Calculated properties

Nb3SI4Br3 in P3m1, #156 by r2SCAN+rVV10 -> quadrupole coupling size (S) 4.69 MHz, highest NQR line (S) 2.35 MHz, field gradient Vzz (Br) -13.1 ×10²¹ V/m², field gradient's asymmetry (Br) 0.49, quadrupole coupling size (Br) 97.5 MHz, highest NQR line (Br) 50.7 MHz
Cu3VO6 in Cmc21, #36 by DFT (r2SCAN) -> electron mass (along c) 1.4 m_e, electron mass (along a) 7.2 m_e
MgPd6As2 in C2/m, #12 by DFT (r2SCAN) -> reflectance (450 nm) 49 %, reflectance (550 nm) 56 %, reflectance (633 nm) 60 %, reflectance (650 nm) 61 %
BaCuPdF6 in C2, #5 by DFT (r2SCAN) -> bulk over shear modulus 4.47, longitudinal sound speed 3.98 km/s, transverse sound speed 1.65 km/s, mean sound speed 1.87 km/s, Debye temperature 219 K, minimum lattice thermal conductivity 0.63 W/(m K)
CrSbTe3 in Pnma by r2SCAN+rVV10 -> bulk modulus 33 GPa
BiCoPaO5 in C2/c by r2SCAN+U -> field gradient Vzz (Bi) 47.0 ×10²¹ V/m², field gradient's asymmetry (Bi) 0.51, quadrupole coupling size (Bi) 479 MHz, highest NQR line (Bi) 78.2 MHz, field gradient Vzz (Co) -5.44 ×10²¹ V/m², field gradient's asymmetry (Co) 0.69
Na2PtH6 in Fm-3m, #225 by hybrid DFT (HSE06) -> theoretical band gap 4.6 eV
ScHf3As4 in I4/mmm, #139 by DFT (r2SCAN) -> unscreened plasma energy of free electrons 5.32 eV, least unscreened plasma energy over polarisations 3.89 eV, lowest plasmon 19.12 eV, sunlight absorbed by an opaque piece 47 %, daylight through a 10 nm film 42 %, width of hyperbolic range 0.00 eV
ordered SnTe0.2Se0.8 in I4, #79 by r2SCAN+rVV10 -> shear modulus 13.3 GPa, Young's modulus 35.9 GPa, Poisson ratio 0.35, density 6.10 g/cm³, hydrostatic bulk modulus 38.5 GPa, universal anisotropy index 65
LiZrSe2 in P-3m1, #164 by DFT (r2SCAN) -> field gradient's asymmetry (Se) 0.00
CrMn2Fe4 in P1 by DFT (r2SCAN) -> plasma frequency 2.84 eV, rms Fermi velocity 2.67 ×10⁵ m/s, resistivity times mean free path 19.2 ×10⁻¹⁶ Ω m², lowest plasma frequency 2.40 eV, highest plasma frequency 3.10 eV, resistivity times mean free path along best axis 15.8 ×10⁻¹⁶ Ω m²
Rb2YTe3O12 in R-3m, #166 by DFT (r2SCAN) -> mean Bader charge (Rb) 0.92 e, mean Bader charge (Y) 2.30 e, mean Bader charge (Te) 3.51 e, mean Bader charge (O) -1.22 e
KAgAu2F8 in I-4, #82 by DFT (r2SCAN) -> distance to the next valence band 0.20 eV
CaPtP in P-6m2, #187 by DFT (r2SCAN) -> mean Bader basin volume (Ca) 13.2 Å³, mean Bader basin volume (Pt) 25.6 Å³, mean Bader basin volume (P) 21.0 Å³
Nb2Zn3Al in R-3m, #166 by DFT (r2SCAN) -> colour CIELAB (L*) 76, colour CIELAB (a*) 0.00, colour CIELAB (b*) 0.00, colour CIELAB (C*) 1
eta-Ti4Ni2N by DFT (r2SCAN) -> interband ε2 (0.5 eV) 71, interband ε2 (0.75 eV) 52, interband ε2 (1 eV) 28, interband ε2 (1.25 eV) 28, interband ε2 (1.5 eV) 22, interband ε2 (2 eV) 17